Calculated properties

Compound, Space group, Theory, Remark, net magnetic moment μ [Bohr magnetons per atom]
In7Pd22V3, Cmmm, r2SCAN, the magnetic order is undecided, 0.00
Rh2Co5Fe, Amm2, r2SCAN, -, 1.74
Y2Ca9O12, C2/m, r²SCANh, -, 0.00
Ca3MgGa6O14, Cm, HSE06, -, 0.00
Fe3Te4, Fd-3m, r2SCAN, -, 0.46
FeSbS, P21/c, r²SCAN+rVV10, -, 0.00
GdTiTaO6, Pna21, r2SCAN, the magnetic order is undecided, 0.00
Ba24AgN8F23, P1, r²SCANh, -, 0.00
Ca8Ge11MoO32, C2, r2SCAN, the magnetic order is undecided, 0.04
Rb2GeBr4, P-1, r2SCAN, -, 0.00
HfCa4O6, R-3c, r2SCAN, -, 0.00
BeSiAs2, P21, HSE06, -, 0.00
Ru2TlO6, Fd-3m, r2SCAN, -, 0.00
AlAu4Ta, Cmmm, r2SCAN, the magnetic order is undecided, 0.00
Zn17Zr3, Im-3, r2SCAN, -, 0.00
Al9Ru16Ta7, Fm-3m, r2SCAN, -, 0.00